Computed values

a-SiO2 with an OH site density of 4.1 sites/nm², reaction O-H* + Y(MeCp)3 → O-Y(MeCp)2* + MeCpH (Y(MeCp)3 = tris(methylcyclopentadienyl)yttrium) at a full inhibitor layer of (dimethylamino)trimethylsilane (bound by SiMe3(NMe2) + H* → SiC3H9* + C2H7N; 2.8 per nm²), less one molecule per cell,, 1.45 nm² cell, gas at 10 Pa | transition-state theory on ωB97M-V//r2SCAN+rVV10 (remark: not checked against measurements; one patch of a glass that a learned potential made; the slab has a lower form; with estimated vibrations) | Arrhenius parameter E_a for the rate constant from the adsorbed state at 250 °C: 0.82 eV | log10[k(250 °C)/s⁻¹] for the adsorbed precursor state reacting: 3.2 | decadic logarithm of the reverse reaction rate constant, k in s⁻¹, at 250 °C: 5.0 | log10 of the fraction of impinging molecules that react at 250 °C: -5.7
Si(100)-(2×1):H with one H per dimer atom, reaction Si-H* + Ru(acac)2(CO)2 → Si-Ru(acac)(CO)2* + Hacac (Ru(acac)2(CO)2 = bis(acetylacetonato)dicarbonylruthenium), 2.36 nm² cell, gas at 10 Pa | transition-state theory on optB88-vdW//r2SCAN+rVV10 (remark: r2SCAN+rVV10 missed its lab check on sticking probabilities; the saddle may be that of another motion) | Arrhenius parameter E_a for the rate constant from the adsorbed state at 250 °C: 1.42 eV | log10[k(250 °C)/s⁻¹] for the adsorbed precursor state reacting: -0.8 | decadic logarithm of the reverse reaction rate constant, k in s⁻¹, at 250 °C: 0.5 | log10 of the fraction of impinging molecules that react at 250 °C: -13.0
clean (110) facet of W, SiH3(NSi2H6) adsorbed on a full inhibitor layer of butanethiol (bound by BuSH → C4H9S* + ½ H2; 6.1 per nm²), less one molecule per cell,, 1.48 nm² cell | transition-state theory on optB88-vdW//r2SCAN+rVV10 (remark: not checked against measurements; the reference layer relaxed to a lower form; with estimated vibrations) | log10 k_des (k_des in s⁻¹) for desorption of the intact molecule at 150 °C: 10.5 | log10 k_des (k_des in s⁻¹) for desorption of the intact molecule at 250 °C: 11.6 | log10 k_des (k_des in s⁻¹) for desorption of the intact molecule at 350 °C: 12.3
clean (111) facet of Pt, reaction Hf(MeCp)2Me(OMe) → Hf(MeCp)2(OMe)* + Me* (Hf(MeCp)2Me(OMe) = methoxo(methyl)bis(methylcyclopentadienyl)hafnium), 1.07 nm² cell | RPBE//r2SCAN+rVV10 (remark: r2SCAN+rVV10 missed its lab check on barriers; a higher saddle may lie on the way; an approximate top, which may be no true saddle; its electronic state is in doubt; the saddle may be that of another motion) | surface reaction barrier starting from the adsorbed state: 0.90 eV | transition-state energy relative to the separated reactants: 0.89 eV
Cu2O(100) with a bridging OH density of 5.6 nm⁻², as a model of the native oxide on Cu, HfCl4 adsorbed on a full inhibitor layer of 3-hexyne (bound by hexyne + H* → C6H11*; 2.8 per nm²), 1.43 nm² cell | HSE06-D3(BJ)//r2SCAN+rVV10 (remark: not checked against measurements; includes a rearrangement of the surface; it binds more strongly between the inhibitors) | adsorption energy of the intact molecule, negative when bound: -1.39 eV
clean (0001) facet of Ru, reaction [C7H18NSi]* + Ru(EtCp)2 → EtCp* + [C7H18NSi]Ru(EtCp)* (Ru(EtCp)2 = bis(ethylcyclopentadienyl)ruthenium) at a full inhibitor layer of (diethylamino)trimethylsilane (bound by SiMe3(NEt2) → SiC7H18N* + ½ H2; 1.9 per nm²), 1.57 nm² cell | optB88-vdW//r2SCAN+rVV10 (remark: not checked against measurements; from a constrained structure, not a true saddle) | transition-state energy relative to the separated reactants: 4.32 eV | surface reaction barrier starting from the adsorbed state: 5.13 eV
bare amorphous Al2O3, reaction Ru(tmm)(CO)3 → Ru(tmm)(CO)2* + CO (Ru(tmm)(CO)3 = tricarbonyl(trimethylenemethane)ruthenium) at a full inhibitor layer of aniline (bound by aniline → C6H6N* + H*; 2.7 per nm²), less one molecule per cell,, 1.11 nm² cell | optB88-vdW//r2SCAN+rVV10 (remark: not checked against measurements; one patch of a glass that a learned potential made) | adsorbed-product state energy with respect to the isolated reactants: 0.72 eV | reaction energy to the fully separated products, referenced to the separated reactants: 0.54 eV
bare Mo(110) against bare a-HfO2, initial uptake of MoF6 with no inhibitor, precursor at 10 Pa | transition-state theory on optB88-vdW//r2SCAN+rVV10 (no better than guessing on published processes) (remark: r2SCAN+rVV10 missed its lab check on sticking probabilities; first steps on ideal surfaces, not a film's selectivity; one patch of a glass that a learned potential made; this approach missed its lab check on selectivity; uptake on Mo(110) may be too high; uptake on bare HfO2 may be too high) | log10(r(Mo(110))/r(bare HfO2)) at 250 °C: 0.0 | log10(r(Mo(110))/r(bare HfO2)) at 400 °C: 0.0 | log10(r(Mo(110))/r(bare HfO2)) at 550 °C: 0.0
clean (110) facet of Mo, reaction Mo(CO)6 → Mo(CO)5* + CO* at a full inhibitor layer of diethyl sulfide (bound by Et2S → C2H5S* + C2H5*; 2.6 per nm²), 1.54 nm² cell, gas at 10 Pa | transition-state theory on optB88-vdW//r2SCAN+rVV10 (remark: not checked against measurements; from a constrained structure, not a true saddle; other bonds change too; the inhibitors move aside, over an unknown barrier; the top may be a constrained point on the way into the layer; with estimated vibrations) | log10 of the site-normalised net rate (s⁻¹) at 150 °C, parallel reactions not considered: -12.3 | log10 of the site-normalised net rate (s⁻¹) at 250 °C, parallel reactions not considered: -10.6 | log10 of the site-normalised net rate (s⁻¹) at 350 °C, parallel reactions not considered: -9.4
pristine TiN(100), inhibitor layer of (dimethylamino)dimethyl(octyl)silane (bound by SiMe2(nOct)(NMe2) → SiC12H28N* + ½ H2), 1.78 nm² cell | optB88-vdW//r2SCAN+rVV10 (remark: r2SCAN+rVV10 missed its lab check on layers' densities and losses; this layer may not form) | saturation density of molecules, until sites are exhausted or further molecules bind over 0.5 eV more weakly than the first: 1.1 molecules per nm²
amorphous MoO3 with 4.1 OH per nm² (a model of molybdenum's native oxide), reaction O-H* + Hf(MeCp)2Me2 → O-Hf(MeCp)Me2* + MeCpH (Hf(MeCp)2Me2 = dimethylbis(methylcyclopentadienyl)hafnium), 1.46 nm² cell, gas at 10 Pa | transition-state theory on optB88-vdW//r2SCAN+rVV10 (remark: r2SCAN+rVV10 missed its lab check on sticking probabilities; an upper limit; from a constrained structure, not a true saddle; one patch of a glass that a learned potential made; with estimated vibrations) | log10[k(250 °C)/s⁻¹] for the adsorbed precursor state reacting: 4.7
amorphous WO3 with 4.1 OH per nm² (a model of tungsten's native oxide), carrying the product of O-H* + Mo(cht)(CO)3 → O-Mo(CO)3(cht·H)*, reaction Mo(CO)3(cht·H)* + H2 → Mo(CO)2(cht·H)(H2)* + CO, 1.46 nm² cell | r2SCAN+rVV10 (remark: not checked against measurements; one patch of a glass that a learned potential made; the precursor's own reaction is doubtful) | surface reaction barrier starting from the adsorbed state: 1.47 eV | transition-state energy relative to the separated reactants: 1.38 eV | reaction energy to the fully separated products, referenced to the separated reactants: 0.92 eV
bare Cu(111), reaction HfCp(NMe2)3 → Hf(C5H5)(NMe2)2* + NMe2* (HfCp(NMe2)3 = (cyclopentadienyl)tris(dimethylamido)hafnium) at a full inhibitor layer of isopropanol (bound by iPrOH → C3H7O* + ½ H2; 3.4 per nm²), 1.48 nm² cell | r2SCAN+rVV10 (remark: the inhibitors move aside, over an unknown barrier) | reacting Hf-N distance at the transition state: 3.45 Å | reacting N-Cu distance at the transition state: 2.87 Å
a-HfO2 with an OH site density of 6.7 sites/nm², reaction O-H* + HfCp(NMe2)3 → O-Hf(C5H5)(NMe2)2* + HNMe2 (HfCp(NMe2)3 = (cyclopentadienyl)tris(dimethylamido)hafnium) at a full inhibitor layer of trimethoxy(phenyl)silane (bound by SiPh(OMe)3 + H* → SiC8H11O2* + CH4O; 2.5 per nm²), 1.19 nm² cell, gas at 10 Pa | transition-state theory on r2SCAN+rVV10 (remark: not checked against measurements; a structure isn't fully relaxed; from a constrained structure, not a true saddle; one patch of a glass that a learned potential made; with estimated vibrations) | log10 of the prefactor of the reaction from the adsorbed state in s⁻¹ at 250 °C: 8.1 | log10[k(250 °C)/s⁻¹] for the adsorbed precursor state reacting: -47.8
disordered RuO2 layer on Ru(0001), with 3.8 OH per nm² (a model of ruthenium's native oxide), reaction C3H9OSi* + H2 → C3H10OSi + H* at a full inhibitor layer of (dimethylamino)trimethylsilane (bound by SiMe3(NMe2) + H* → SiC3H9* + C2H7N; 2.5 per nm²), 1.57 nm² cell | RPBE//r2SCAN+rVV10 (remark: r2SCAN+rVV10 missed its lab check on layers' densities and losses; an unconfirmed saddle; its electronic state is in doubt; one patch of a glass that a learned potential made; the saddle covers only part of the step; the top comes before the co-reactant splits) | transition-state energy relative to the separated reactants: 0.35 eV | highest energy barrier from a minimum lying on the path itself: -0.18 eV
clean (110) facet of Ta, reaction SiMe3(NMe2) → C5H14NSi* + H* (by C-H scission; SiMe3(NMe2) = (dimethylamino)trimethylsilane), 1.23 nm² cell | optB88-vdW//r2SCAN+rVV10 (remark: r2SCAN+rVV10 missed its lab check on barriers) | surface reaction barrier starting from the adsorbed state: 0.53 eV | transition-state energy relative to the separated reactants: -0.51 eV
2×1 reconstruction of the Si0.5Ge0.5 (100) surface terminated with one chlorine per dimerized atom, reaction Cl* + SiH3Cl → H* + SiH2Cl2, 1.22 nm² cell | r2SCAN+rVV10 (remark: one random arrangement of the alloy) | d_TS(Si–Cl) of the bond formed in the reaction: 2.49 Å | d_TS(H–Si) of the bond formed in the reaction: 1.63 Å | Cl–Si separation at the saddle point for the bond that breaks: 2.32 Å | Si–H separation at the saddle point for the bond that breaks: 1.70 Å | lower bound on the imaginary frequency of the transition state: 249 cm^-1 | zero-point correction to the activation energy measured from the separated reactants: 0.01 eV
β-Si3N4(0001) with 6.0 OH and 6.0 NH per nm², carrying the product of Mo(cht)(CO)3 → Mo(cht)(CO)2* + CO, reaction Mo(cht)(CO)2* + H2 → Mo(cht)(CO)(H2)* + CO, 1.50 nm² cell, gas at 10 Pa | transition-state theory on HSE06-D3(BJ)//r2SCAN+rVV10 (remark: not checked against measurements; a lower path may exist; the precursor's own reaction is doubtful; the slab has a lower form) | log10[k(250 °C)/s⁻¹] for the adsorbed precursor state reacting: -4.7
bare C54-TiSi2(001), reaction HfCp(OMe)3 → C8H13HfO3* + H* (by C-H scission; HfCp(OMe)3 = (cyclopentadienyl)trimethoxohafnium), 1.57 nm² cell, gas at 10 Pa | transition-state theory on optB88-vdW//r2SCAN+rVV10 (remark: r2SCAN+rVV10 missed its lab check on sticking probabilities; other bonds change too; the slab has a lower form) | Arrhenius parameter E_a for the rate constant from the adsorbed state at 250 °C: 0.82 eV | log10[k(250 °C)/s⁻¹] for the adsorbed precursor state reacting: 5.3 | decadic logarithm of the reverse reaction rate constant, k in s⁻¹, at 250 °C: 7.3 | log10 of the fraction of impinging molecules that react at 250 °C: 0.0
hydroxylated monoclinic ZrO2(-111), with 4.5 bridging OH per nm², tricarbonyl(trimethylenemethane)ruthenium adsorbed on a full inhibitor layer of ethanol (bound by EtOH + OH* → C2H5O* + H2O; 4.5 per nm²), 1.33 nm² cell | transition-state theory on r2SCAN+rVV10 (remark: not checked against measurements; with estimated vibrations) | activation energy of non-dissociative desorption at 250 °C (Arrhenius): 0.49 eV | log10 of the attempt frequency for molecular desorption in s⁻¹ at 250 °C: 17.8 | log10 k_des (k_des in s⁻¹) for desorption of the intact molecule at 150 °C: 11.9 | log10 k_des (k_des in s⁻¹) for desorption of the intact molecule at 250 °C: 13.0
a-Ta2O5 with an OH site density of 4.7 sites/nm², reaction O-H* + MoCl5 → O-MoCl4* + HCl at a full inhibitor layer of butanethiol (bound by BuSH + OH* → C4H9S* + H2O; 3.1 per nm²), 1.27 nm² cell, gas at 10 Pa | transition-state theory on optB88-vdW//r2SCAN+rVV10 (remark: not checked against measurements; from a constrained structure, not a true saddle; one patch of a glass that a learned potential made; other bonds change too; the reference layer relaxed to a lower form; the slab has a lower form; with estimated vibrations) | log10 of the site-normalised net rate (s⁻¹) at 250 °C, parallel reactions not considered: 0.4
clean CoSi2(111) terminated by a Si-Co-Si trilayer, reaction RuO4 → RuO3* + O* (with further changes of bonds), 1.10 nm² cell | optB88-vdW//r2SCAN+rVV10 (remark: r2SCAN+rVV10 missed its lab check on barriers; a higher saddle may lie on the way; a structure isn't fully relaxed; other bonds change too) | transition-state energy relative to the separated reactants: -5.92 eV | highest energy barrier from a minimum lying on the path itself: 0.45 eV
Ge(100)-(2×1), with one H on each dimer atom, reaction Ge-H* + MoF6 → Ge-F* + MoHF5, 1.28 nm² cell, gas at 10 Pa | transition-state theory on rev-vdW-DF2//r2SCAN+rVV10 (remark: not checked against measurements) | activation energy from the local Arrhenius slope for gaseous product desorption at 250 °C: 0.55 eV | log10 k_des (k_des in s⁻¹) for the gaseous product at 250 °C: 12.2
clean (0001) facet of Co, reaction C2H3O2* + H2 → AcOH + H* at a full inhibitor layer of acetic acid (bound by AcOH → C2H3O2* + ½ H2; 6.8 per nm²), 1.47 nm² cell | rev-vdW-DF2//r2SCAN+rVV10 (remark: r2SCAN+rVV10 missed its lab check on layers' densities and losses) | transition-state energy relative to the separated reactants: 0.30 eV | highest energy barrier from a minimum lying on the path itself: 0.33 eV | adsorbed-product state energy with respect to the isolated reactants: -0.17 eV